First-principles data

OH-terminated α-cristobalite SiO2(101) (single silanols, 4.9 OH/nm²), reaction O-H* + RuO4 → O-RuO3(OH)*, cell footprint 1.63 nm² / rev-vdW-DF2//r2SCAN+rVV10 (remark: r2SCAN+rVV10 missed its lab check on barriers) / activation barrier (from the adsorbed state): 1.22 eV / transition-state energy (relative to the separated reactants): 0.89 eV
Cl-covered pseudomorphic Si0.5Ge0.5(001)-2×1 with the in-plane lattice of Si, film strain −2.0%, reaction SiH4(g) + Cl* → H* + SiH3Cl(g) (exchange with a surface group; the two bonds swap partners) at a surface Si atom, cell cross-section 2.36 nm² parallel to the surface / RPBE//r2SCAN+rVV10 (remark: not checked against measurements; one random arrangement of the alloy) / activation barrier (from the adsorbed state): 1.99 eV / transition-state energy (relative to the separated reactants): 2.06 eV / reverse barrier (from the adsorbed products): 1.39 eV / overall barrier (largest rise from any state to a later one, desorption included): 2.06 eV
otherwise clean Si(001)-2×1 with one C atom in the nearest like top site not bonded to the site, reaction SiH2* → SiH* + H* (decomposition of an adsorbed fragment; the group's H moves to a surface Si atom that is bonded to its site) bridging neighbouring atoms of two dimers in one row (Si and Si), cell cross-section 2.36 nm² parallel to the surface / rev-vdW-DF2//r2SCAN+rVV10 (remark: r2SCAN+rVV10 missed its lab check on barriers; a state with two lone dangling bonds may have a lower, spin-polarized form) / activation barrier: 0.68 eV / reverse barrier: 0.81 eV
otherwise clean Si(001)-2×1, calculated in a cell of four dimers, reaction Cl* + H* → HCl(g) (recombinative desorption) at neighbouring atoms of two dimers in one row (Si-Cl and Si-H), cell cross-section 1.18 nm² parallel to the surface / r2SCAN+rVV10 (remark: this method missed its lab check on barriers; no saddle was found) / activation barrier: 2.80 eV
TiN(111) with NH adsorbed at full coverage in the would-be N positions of the next layer, reaction N-H* + MoCl5 → N-MoCl4* + HCl, cell footprint 0.93 nm² / RPBE//r2SCAN+rVV10 (remark: r2SCAN+rVV10 missed its lab check on barriers; a lower path may exist; crowded by its periodic images; the adsorbed molecule is an ion) / activation barrier (from the adsorbed state): 1.70 eV
amorphous WO3, OH coverage 4.1 nm⁻² (native WOx model), reaction EtOH → OEt* + H* (by O-H scission; EtOH = ethanol), cell footprint 1.46 nm² / r2SCAN+rVV10 (remark: this method missed its lab check on barriers; one patch of a glass that a learned potential made) / activation barrier (from the adsorbed state): 1.17 eV / transition-state energy (relative to the separated reactants): 0.16 eV
H-covered Ge(001)-2×1, reaction PH3(g) + H* → PH2* + H2(g) (exchange with a surface group; the two bonds swap partners) at a surface Ge atom, 2.56 nm² cell / rev-vdW-DF2//r2SCAN+rVV10 (remark: not checked against measurements) / activation barrier (from the adsorbed state): 1.92 eV / transition-state energy (relative to the separated reactants): 1.72 eV / reverse barrier (from the adsorbed products): 2.11 eV / overall barrier (largest rise from any state to a later one, desorption included): 1.92 eV
amorphous HfO2 with 6.7 OH per 100 Å² of surface, reaction O-H* + HfCp(OMe)3 → O-Hf(OMe)3* + CpH (HfCp(OMe)3 = (cyclopentadienyl)trimethoxohafnium), cell footprint 1.19 nm² / r2SCAN+rVV10 (remark: this method missed its lab check on barriers; one patch of a glass that a learned potential made) / activation barrier (from the adsorbed state): 1.24 eV / transition-state energy (relative to the separated reactants): -1.66 eV
beta-Si3N4 (0001) with 6.0 OH and 6.0 NH groups per nm², reaction O-H* + HfCp2Me2 → O-Hf(C5H5)Me2* + CpH (HfCp2Me2 = bis(cyclopentadienyl)dimethylhafnium), cell footprint 1.50 nm² / HSE06-D3(BJ)//r2SCAN+rVV10 (remark: r2SCAN+rVV10 missed its lab check on barriers; the slab has a lower form) / activation barrier (from the adsorbed state): 1.82 eV / transition-state energy (relative to the separated reactants): 1.04 eV
hydroxylated α-Al2O3(0001), with 15.3 bridging OH per nm², reaction O-H* + AlMe2(OiPr) → O-AlMe2* + iPrOH (first ligand exchange), calculated in a cell of 1.37 square nanometers / r2SCAN+rVV10 (remark: this method missed its lab check on barriers) / activation barrier (from the adsorbed state): 0.59 eV / transition-state energy (relative to the separated reactants): -1.68 eV / reverse barrier (from the adsorbed products): 0.38 eV / overall barrier (largest rise from any state to a later one, desorption included): 1.62 eV